Simulation summary

r2SCAN gives TiNiCu2 (F-43m) a mean Bader basin volume (Ti) of 9.5 Å³, a mean Bader basin volume (Ni) of 13.8 Å³ and a mean Bader basin volume (Cu) of 12.9 Å³.
r2SCAN gives Zr3MgSc6 (P21/m) a mean Bader basin volume (Sc) of 17.5 Å³, a mean Bader basin volume (Mg) of 25.4 Å³ and a mean Bader basin volume (Zr) of 36.8 Å³.
r2SCAN predicts that TiNaCsO3 (Cmcm) has a mean Bader basin volume (Cs) of 31.0 Å³, a mean Bader basin volume (Na) of 8.4 Å³, a mean Bader basin volume (Ti) of 7.6 Å³ and a mean Bader basin volume (O) of 15.9 Å³.
r2SCAN+rVV10 predicts that VMnSe4 (P2/m) has a mean Bader basin volume (Mn) of 10.1 Å³, a mean Bader basin volume (V) of 9.9 Å³ and a mean Bader basin volume (Se) of 26.1 Å³.
r2SCAN predicts that Zn2Au4MgLa (R-3m) has a mean Bader basin volume (La) of 21.8 Å³, a mean Bader basin volume (Mg) of 5.4 Å³, a mean Bader basin volume (Au) of 25.3 Å³ and a mean Bader basin volume (Zn) of 13.9 Å³.
r2SCAN gives CuLaSi (I41md) a mean Bader basin volume (La) of 22.4 Å³, a mean Bader basin volume (Cu) of 18.2 Å³ and a mean Bader basin volume (Si) of 23.5 Å³.
r2SCAN predicts that Pd6VZr (P4/mmm) has a mean Bader basin volume (Zr) of 12.3 Å³, a mean Bader basin volume (V) of 10.5 Å³ and a mean Bader basin volume (Pd) of 16.6 Å³.
r2SCAN+rVV10 predicts that Tb2BaS4 (Pnma) has a mean Bader basin volume (Ba) of 25.7 Å³, a mean Bader basin volume (Tb) of 16.2 Å³ and a mean Bader basin volume (S) of 30.3 Å³.
r2SCAN+rVV10 gives C8H16Cl2N4O2 (P21) a mean Bader basin volume (C) of 8.0 Å³, a mean Bader basin volume (H) of 5.0 Å³, a mean Bader basin volume (O) of 15.4 Å³, a mean Bader basin volume (N) of 11.4 Å³ and a mean Bader basin volume (Cl) of 33.2 Å³.
r2SCAN predicts that IrRuLa2B2N2 (P-4m2) has a mean Bader basin volume (La) of 19.0 Å³, a mean Bader basin volume (Ru) of 15.7 Å³, a mean Bader basin volume (Ir) of 18.2 Å³, a mean Bader basin volume (B) of 5.5 Å³ and a mean Bader basin volume (N) of 15.1 Å³.
r2SCAN predicts that Pt3Ni (R-3m) has a mean Bader basin volume (Ni) of 10.3 Å³ and a mean Bader basin volume (Pt) of 15.8 Å³.
r2SCAN+U predicts that PuTlKCl6 (Cc) has a mean Bader basin volume (K) of 23.0 Å³, a mean Bader basin volume (Tl) of 32.4 Å³, a mean Bader basin volume (Pu) of 18.0 Å³ and a mean Bader basin volume (Cl) of 33.0 Å³.
r2SCAN gives Zr3PbO7 (P21/m) a mean Bader basin volume (Pb) of 23.7 Å³, a mean Bader basin volume (Zr) of 10.5 Å³ and a mean Bader basin volume (O) of 15.4 Å³.
r2SCAN+rVV10 predicts that C6H3Li2N3O7 (P21) has a mean Bader basin volume (Li) of 3.1 Å³, a mean Bader basin volume (C) of 7.6 Å³, a mean Bader basin volume (O) of 16.1 Å³, a mean Bader basin volume (N) of 11.6 Å³ and a mean Bader basin volume (H) of 4.1 Å³.
r2SCAN+rVV10 predicts that PaScRb2Se4 (P2/m) has a mean Bader basin volume (Rb) of 27.5 Å³, a mean Bader basin volume (Sc) of 11.7 Å³, a mean Bader basin volume (Pa) of 22.2 Å³ and a mean Bader basin volume (Se) of 35.6 Å³.
r2SCAN predicts that Pt2La3P4 (C2/m) has a mean Bader basin volume (La) of 21.1 Å³, a mean Bader basin volume (Pt) of 23.3 Å³ and a mean Bader basin volume (P) of 19.7 Å³.
r2SCAN predicts that Pd3MgSc2 (P-3m1) has a mean Bader basin volume (Sc) of 10.6 Å³, a mean Bader basin volume (Mg) of 5.8 Å³ and a mean Bader basin volume (Pd) of 25.4 Å³.
r2SCAN predicts that PtIrMg2 (Fm-3m) has a mean Bader basin volume (Mg) of 4.8 Å³, a mean Bader basin volume (Ir) of 25.2 Å³ and a mean Bader basin volume (Pt) of 24.9 Å³.
r2SCAN gives Cd7P10 (Fdd2) a mean Bader basin volume (Cd) of 20.8 Å³ and a mean Bader basin volume (P) of 22.6 Å³.
r2SCAN predicts that lead arsenite (P21/c) has a mean Bader basin volume (Pb) of 24.8 Å³, a mean Bader basin volume (As) of 18.6 Å³ and a mean Bader basin volume (O) of 15.0 Å³.
r2SCAN+U gives YCr3(BO3)4 (R32) a mean Bader basin volume (Y) of 12.8 Å³, a mean Bader basin volume (Cr) of 7.7 Å³, a mean Bader basin volume (B) of 1.4 Å³ and a mean Bader basin volume (O) of 12.7 Å³.
r2SCAN gives Ni2Mg3Y2 (Cmmm) a mean Bader basin volume (Y) of 17.1 Å³, a mean Bader basin volume (Mg) of 22.6 Å³ and a mean Bader basin volume (Ni) of 24.2 Å³.
r2SCAN gives TiScP (Pnma) a mean Bader basin volume (Sc) of 11.5 Å³, a mean Bader basin volume (Ti) of 13.9 Å³ and a mean Bader basin volume (P) of 24.5 Å³.
r2SCAN+rVV10 predicts that C12H12N2O3S (P-1) has a mean Bader basin volume (C) of 9.6 Å³, a mean Bader basin volume (H) of 6.3 Å³, a mean Bader basin volume (O) of 15.4 Å³, a mean Bader basin volume (N) of 11.4 Å³ and a mean Bader basin volume (S) of 25.6 Å³.
r2SCAN+rVV10 gives C18H15FN2O2 (P-1) a mean Bader basin volume (C) of 10.0 Å³, a mean Bader basin volume (H) of 6.5 Å³, a mean Bader basin volume (O) of 15.7 Å³, a mean Bader basin volume (N) of 12.6 Å³ and a mean Bader basin volume (F) of 16.4 Å³.
r2SCAN gives AlPtNbTi (Pmmm) a mean Bader basin volume (Ti) of 10.3 Å³, a mean Bader basin volume (Nb) of 16.7 Å³, a mean Bader basin volume (Pt) of 25.8 Å³ and a mean Bader basin volume (Al) of 10.7 Å³.
r2SCAN predicts that Ir2Ni5Co2 (P-1) has a mean Bader basin volume (Co) of 10.0 Å³, a mean Bader basin volume (Ni) of 10.6 Å³ and a mean Bader basin volume (Ir) of 15.7 Å³.
r2SCAN+rVV10 predicts that CH5ClNO3PZn (P21/c) has a mean Bader basin volume (N) of 12.3 Å³, a mean Bader basin volume (H) of 4.0 Å³, a mean Bader basin volume (Zn) of 11.5 Å³, a mean Bader basin volume (C) of 9.8 Å³, a mean Bader basin volume (P) of 3.3 Å³ and a mean Bader basin volume (O) of 16.9 Å³.
r2SCAN predicts that InScZnS4 (Imma) has a mean Bader basin volume (Zn) of 13.9 Å³, a mean Bader basin volume (Sc) of 10.0 Å³, a mean Bader basin volume (In) of 14.7 Å³ and a mean Bader basin volume (S) of 27.3 Å³.
r2SCAN gives NbScCd2O6 (P21/c) a mean Bader basin volume (Cd) of 13.9 Å³, a mean Bader basin volume (Sc) of 8.2 Å³, a mean Bader basin volume (Nb) of 8.8 Å³ and a mean Bader basin volume (O) of 12.5 Å³.
r2SCAN predicts that Pt2Rh5Fe (I4/mmm) has a mean Bader basin volume (Fe) of 9.8 Å³, a mean Bader basin volume (Rh) of 14.2 Å³ and a mean Bader basin volume (Pt) of 15.6 Å³.
r2SCAN gives ordered Cs0.5Rb0.5C (Pnma) a mean Bader basin volume (Cs) of 40.8 Å³, a mean Bader basin volume (Rb) of 28.9 Å³ and a mean Bader basin volume (C) of 23.8 Å³.